Relaxed structures from a DFT study of one H atom on free-standing monolayer 1H-WS2 with two S vacancies, one in each face and as close as they can be

They can include metastable forms, forms that only their symmetry keeps from distorting, and reference structures, such as a clean host or a free molecule. Many lattices were held, and may come from another functional. Learned potentials proposed many of the starting structures, and made any amorphous part.

A sheet (1 H, 52 S and 27 W atoms, net moment 1 μB), relaxed in r2SCAN+rVV10:
80
Lattice="14.2861 8.2481 0 -14.2861 8.2481 0 0 0 17" pbc="T T F"
S -1.543 2.639 6.042
S 1.541 2.639 6.041
S -4.751 2.741 6.036
S 4.75 2.741 6.036
S -6.356 5.5 6.038
S -3.165 5.47 6.036
S -0.001 5.459 6.044
S 3.163 5.47 6.036
S 6.355 5.5 6.038
S 9.555 5.515 6.04
S -4.762 8.248 6.04
S -1.586 8.24 6.04
S 1.585 8.24 6.04
S 4.762 8.248 6.039
S -11.23 8.263 6.04
S -7.968 8.253 6.037
S 7.967 8.253 6.037
S 11.229 8.264 6.04
S -6.344 11.001 6.038
S -3.155 11.02 6.037
S -0.001 11.01 6.038
S 3.154 11.02 6.038
S 6.344 11 6.038
S -1.514 13.84 6.041
S 1.513 13.839 6.041
S 4.731 13.763 6.04
W -1.417 0.817 7.594
W 1.416 0.816 7.594
W -3.156 3.626 7.592
W -0.001 3.602 7.601
W 3.154 3.626 7.592
W -6.348 3.663 7.594
W 6.347 3.664 7.593
W -11.164 6.444 7.594
W -7.955 6.421 7.594
W -4.757 6.405 7.594
W -1.585 6.395 7.596
W 1.584 6.395 7.596
W 4.756 6.405 7.594
W 7.955 6.421 7.594
W 11.163 6.445 7.595
W -9.57 9.165 7.594
W -6.362 9.164 7.594
W -3.169 9.174 7.595
W 0 9.166 7.596
W 3.169 9.174 7.595
W 6.361 9.164 7.594
W 9.57 9.165 7.594
W -4.747 11.925 7.594
W 4.747 11.925 7.594
W -1.563 11.952 7.595
W 1.562 11.951 7.595
W 0 14.86 7.595
S 1.545 2.637 9.149
S -9.554 5.515 9.148
S -6.356 5.5 9.15
S 6.355 5.501 9.149
S 9.554 5.516 9.148
S -4.763 8.247 9.148
S 4.762 8.248 9.148
S -11.23 8.263 9.149
S 11.229 8.264 9.149
S -6.345 11.001 9.15
S 6.344 11 9.15
S -1.515 13.84 9.149
S 1.514 13.839 9.149
S -1.546 2.637 9.15
S -4.751 2.742 9.15
S 4.75 2.742 9.15
S -3.167 5.469 9.151
S -0.001 5.462 9.152
S 3.166 5.468 9.151
S -1.588 8.241 9.151
S 1.586 8.241 9.151
S -7.968 8.253 9.151
S 7.967 8.253 9.15
S -3.155 11.02 9.152
S -0.001 11.011 9.153
S 3.155 11.02 9.152
H -0.07 1.903 10.964

A sheet (1 H, 52 S and 27 W atoms, net moment 1 μB), relaxed in r2SCAN+rVV10:
80
Lattice="14.2861 8.2481 0 -14.2861 8.2481 0 0 0 17" pbc="T T F"
S -4.755 2.746 6.935
S -1.564 2.691 6.928
S 4.737 2.735 6.944
S -6.358 5.504 6.936
S -3.174 5.487 6.936
S -0.004 5.472 6.942
S 3.159 5.462 6.941
S 6.354 5.496 6.94
S 9.563 5.522 6.947
S -1.59 8.247 6.936
S 1.585 8.238 6.936
S 4.764 8.239 6.938
S -11.233 8.251 6.949
S -7.974 8.255 6.94
S -4.768 8.257 6.939
S 7.965 8.25 6.936
S 11.214 8.27 6.947
S -6.349 11.005 6.94
S -3.156 11.025 6.938
S 0 11.008 6.936
S 3.163 11.005 6.935
S 6.346 10.997 6.935
S 1.549 13.802 6.928
S 4.74 13.757 6.94
S 1.527 2.637 6.953
S -1.513 13.835 6.951
W -1.458 0.92 8.497
W -3.164 3.648 8.495
W -0.018 3.623 8.502
W 3.142 3.623 8.503
W -6.35 3.667 8.493
W 6.34 3.661 8.498
W -7.953 6.42 8.495
W -4.764 6.415 8.493
W -1.59 6.407 8.494
W 1.581 6.399 8.496
W 4.755 6.399 8.494
W 7.955 6.421 8.496
W 11.17 6.453 8.501
W -12.86 9.054 8.523
W -9.575 9.157 8.503
W -6.366 9.168 8.495
W -3.172 9.179 8.494
W 0 9.165 8.493
W 3.172 9.164 8.492
W 6.36 9.16 8.492
W 9.561 9.169 8.494
W -4.748 11.929 8.497
W -1.563 11.949 8.496
W 1.578 11.935 8.496
W 4.752 11.917 8.493
W 3.135 14.67 8.502
W 0.081 14.787 8.502
H 14.272 8.239 9.508
S 4.764 8.241 10.047
S -4.767 8.256 10.049
S 11.206 8.285 10.048
S 6.347 10.996 10.049
S -1.506 13.82 10.046
S -4.758 2.748 10.05
S -1.575 2.697 10.07
S 1.537 2.656 10.06
S 4.742 2.739 10.056
S -6.356 5.503 10.051
S -3.176 5.489 10.052
S -0.006 5.479 10.054
S 3.161 5.47 10.054
S 6.354 5.498 10.052
S 9.559 5.52 10.05
S -11.21 8.247 10.065
S -1.59 8.248 10.051
S 1.586 8.241 10.051
S -7.966 8.252 10.054
S 7.962 8.253 10.051
S -6.348 11.004 10.052
S -3.156 11.021 10.053
S 0.001 11.005 10.05
S 3.165 11.002 10.051
S 1.554 13.787 10.072
S 4.746 13.751 10.054
